Task: estimate the HSE result for the Al1 La1 Zn1 (1 0 0) surface (space group #44) (film thickness 9.2 Å).
Answer: vacuum work function 3.41 eV

Task: estimate the HSE result for a (10-10)-oriented slab of Ag1 Hf6 Sb2 (roughly 13 angstroms thick, using the ordered phase's crystallographic axes).
Answer: vacuum work function 4.03 eV

Q: What does GGA-PBEsol give for the Ag4 Zn1 (0 0 1) surface (space group #12) (film thickness 9.0 Å)?
A: The vacuum work function is 4.22 eV.

Task: estimate the HSEsol result for the Cu1 Te2 Zn1 (11-20) surface (space group #156) (film thickness 4.1 Å).
Answer: vacuum work function 5.78 eV

Q: What does GGA-PBEsol give for the Cu1 Pd1 (10-10) surface (space group #166) (film thickness 9.3 Å)?
A: The vacuum work function is 4.95 eV.

Task: estimate the r²SCAN+SOC result for the In1 Sc1 Zr4 (0 1 0) surface (space group #65) (film thickness 21.2 Å).
Answer: vacuum work function 3.91 eV

Task: estimate the GGA-PBEsol result for the B2 Mo2 Ta1 (1 0 0) surface (space group #127) (film thickness 9.1 Å).
Answer: vacuum work function 4.58 eV

Task: estimate the vdW-DF3-opt1 result for the Mo1 N2 (11-20) surface (space group #187) (film thickness 14.4 Å).
Answer: vacuum work function 3.67 eV

Q: What does r²SCAN+D3(BJ) give for the Ru1 V2 (11-20) surface (space group #164) (film thickness 10.3 Å)?
A: The vacuum work function is 4.54 eV.

Task: estimate the HISS result for a (100) film of TaGa2Al (about 11 Å thick ({110} on the underlying tetragonal axes), with Cd for the outermost Al).
Answer: vacuum work function 3.99 eV

Task: estimate the HSE result for a Br atom occupying a Se lattice site (BrSe) (site 1 of 7) in a sheet of Ga6 In2 S1 Se7 (1 in every 14 substituted) (remark: doubtful: this method may have relaxed the cell to another structure than the given one).
Answer: vacuum work function 4.32 eV

Q: What does r²SCAN+rVV10 give for a free-standing 2D crystal of Mn3 Te8 V1 (space group #166) (2 layers thick)?
A: The vacuum work function is 5.07 eV.

Task: estimate the BLYP result for the Pt2 Ta1 (1 1 0) surface (space group #71) (film thickness 11.4 Å).
Answer: vacuum work function 4.51 eV

Q: What does r²SCAN give for the B2 V2 Zr1 (1 0 0) surface (space group #139) (film thickness 8.5 Å)?
A: The vacuum work function is 4.21 eV.

Q: What does r²SCAN give for the (100) surface of ThCuPO (space group P4/nmm) (5.8 Å film)?
A: The vacuum work function is 3.38 eV.

Task: estimate the r²SCAN+SOC result for the Pd8 Sb1 Zn2 (1 1 0) surface (space group #12) (film thickness 7.7 Å).
Answer: vacuum work function 4.47 eV

Q: What does GAM give for the (10-10) surface of SrPd2Al (space group P63/mmc) (7.5 Å film)?
A: The vacuum work function is 3.26 eV.

Task: estimate the HSE result for the Ga5 Ti4 V1 (1 1 0) surface (space group #123) (film thickness 7.7 Å).
Answer: vacuum work function 4.15 eV

Task: estimate the HSE result for the Nb3 Ta5 (1 1 0) surface (space group #123) (film thickness 7.0 Å).
Answer: vacuum work function 4.87 eV

Task: estimate the GGA-PBEsol result for the Ba2 Pt1 Si1 (0 1 0) surface (space group #38) (film thickness 7.5 Å).
Answer: vacuum work function 3.01 eV

Task: estimate the GAM result for a (10-11)-oriented slab of Fe4 Ni1 (≈8-Å-thick layer, film plane {733} in the underlying cubic frame, outermost Fe exchanged for Cu).
Answer: vacuum work function 4.18 eV

Q: What does r²SCAN give for the Al3 Hf3 Ir1 Si2 (10-10) surface (space group #189) (film thickness 17.0 Å)?
A: The vacuum work function is 3.59 eV.

Q: What does N12 give for the Ga1 N1 Ti2 (10-10) surface (space group #194) (film thickness 12.9 Å)?
A: The vacuum work function is 3.51 eV.

Task: estimate the GGA-PBEsol result for the Co2 Cu1 Ni1 (1 0 0) surface (space group #119) (film thickness 3.5 Å).
Answer: vacuum work function 4.91 eV

Task: estimate the r²SCAN result for the Al1 W2 (11-20) surface (space group #164) (film thickness 8.9 Å).
Answer: vacuum work function 4.91 eV

Task: estimate the DFT-LDA result for the Po1 Y1 (0 0 1) surface (space group #225) (film thickness 12.5 Å).
Answer: vacuum work function 3.53 eV

Q: What does GGA-PBEsol give for the Ta4 W5 (10-10) surface (space group #164) (film thickness 3.9 Å)?
A: The vacuum work function is 4.31 eV.

Q: What does SG4 give for the (110) surface of Zr4NbPd3 (space group P4/mmm) (12.0 Å film)?
A: The vacuum work function is 3.77 eV.

Q: What does BLYP give for the Fe1 Ir2 Ti3 (1 0 1) surface (space group #123) (film thickness 8.4 Å)?
A: The vacuum work function is 2.83 eV.

Task: estimate the GGA-PBEsol result for the (11-20) surface of YHf2N3 (space group P-3m1) (9.7 Å film).
Answer: vacuum work function 2.99 eV

Task: estimate the r²SCAN result for the Co2 Cu1 Pt2 (0 1 0) surface (space group #44) (film thickness 5.4 Å).
Answer: vacuum work function 4.96 eV

Q: What does r²SCAN+SOC give for the Pt5 Sc2 Zn1 (1 0 0) surface (space group #55) (film thickness 13.9 Å)?
A: The vacuum work function is 4.02 eV.